| compound | space group | case | method | remark | relaxed work of separation (both faces together) [J/m²] |
|---|---|---|---|---|---|
| aluminium (Al) | Fm3̄m | cleavage along a (111) plane doped with Os at Al sites, Os areal density 3.63 nm⁻², i.e. 1 per 4 in-plane primitive cells, uncharged cell, interlayer spacing 2.30 Å at the cut | r²SCAN | not checked against measurements | 2.17 |
| copper (Cu) | Fm3̄m | cleavage along a (111) plane doped with Ta at Cu sites, Ta areal density 4.52 nm⁻², i.e. 1 per 4 in-plane primitive cells, uncharged cell, interlayer spacing 2.06 Å at the cut | r²SCAN | not checked against measurements | 3.20 |